Simulation summary

Compound & Space group & Case & Method & Remark & Result \\
\hline
NdAgO$_{2}$ & I4$_{1}$/amd, tetragonal & - & HSE & - & maximum local spin moment 2.900 μ_B \\
EuGd$_{2}$O$_{3}$ & Imm2, orthorhombic & uniaxial [100] strain of +3% & r²SCAN & doubtful: the cells may be in different spin or electronic states, so their differences needn't come from the stated change & electronic DOS in a window of about ±0.4 eV centered on the Fermi energy 0.695 states/eV per atom; maximum local spin moment 6.849 μ_B \\
Sc$_{2}$O$_{2}$Te & I4/mmm, tetragonal & - & PET-OMAD-S (machine-learned potential) & - & cell volume per atom 15.6 Å³/atom \\
Sb$_{2}$SeTe$_{2}$ & - & freestanding sheet, -1.5% equibiaxial in-plane strain & GGA-PBEsol & without LO-TO splitting & highest Γ-point phonon frequency 194 1/cm \\
ordered K$_{0.5}$Li$_{0.5}$HTe & Pm, monoclinic & uniaxial [001] strain of +0.8% & GGA-PBE & - & average electron effective mass 0.53 m₀ \\
ordered Sc$_{2}$Ga$_{0.5}$Al$_{0.5}$As$_{3}$ & P3m1, trigonal & - & MACE-MPA-0 (machine-learned potential) & - & minimum optical phonon frequency ω$_{min}$ at the Γ point (imaginary modes negative) 24.57 1/cm \\
CrB-type NiB & - & uniaxial [001] strain of -0.75% & LDA & - & electronic DOS in a window of about ±0.2 eV centered on the Fermi energy 0.271 states/eV per atom; average electron speed at the Fermi level 4.874 10⁵ m/s; strain energy 0.433 meV per atom; axial stress under uniaxial loading (tensile positive) -2.171 GPa \\
Fe$_{2}$Mn$_{3}$AgO$_{8}$ & R3m, rhombohedral & external pressure of 3 GPa & r²SCAN & - & total magnetic moment per atom 1.14 μ_B/atom \\